When Si–Ge bond cleavage in Si(GeH<sub>3</sub>)<sub>2</sub>F-GeH<sub>3</sub> (a cluster model of SiGe) by OH⁻ in aqueous solution (associative pathway, 3 additional explicit waters, etchant concentration 1 mol/L) is calculated with ωB97M-V/SMD//B3LYP-D4 (remark: this method missed its lab check; no saddle was found, so a constrained structure stands in for it), the electronic energy of TS2 (Si-Ge bond cleavage) relative to the separated reactants is -86.5 kJ mol⁻¹.

We ran ωB97M-V/SMD//B3LYP-D4 on aqueous-phase scission of the germanium–oxygen bond in GeH<sub>2</sub>(SiH<sub>3</sub>)-OH (a molecular model for SiGe) by H<sub>3</sub>PO<sub>4</sub> (associative pathway, 3 additional explicit waters, etchant concentration 1 mol/L) (remark: this method missed its lab check; no saddle was found, so a constrained structure stands in for it) and found that its electronic energy of TS2 (Ge-O bond cleavage) relative to the separated reactants is -43.2 kJ mol⁻¹.

We ran ωB97M-V/SMD//B3LYP-D4 on the aqueous oxidation of the Ge-H bond of Ge(OH)3-H by peracetic acid (3 further explicit waters, etchant at 1 mol/L, multistep oxidation) (remark: this method missed its lab check; probably too high, as this functional overestimates saddles with a long O-O bond) and found that its electronic energy of the second transition state relative to the separated reactants (H-O forms, Ge-H breaks and O-O breaks) is 75.5 kJ/mol.

We ran ωB97M-V/SMD//B3LYP-D4 on F⁻-assisted hydrolysis of the Si–O bond in SiF<sub>3</sub>-OSi(OH)<sub>3</sub> (SiO<sub>2</sub> cluster model) in aqueous solution (associative pathway, 3 additional explicit waters, etchant concentration 1 mol/L) (remark: this method missed its lab check; the vibrations don't confirm a saddle) and found that its ΔE(TS2, Si–O cleavage + H transfer) vs. separated reactants is -61.6 kJ mol⁻¹.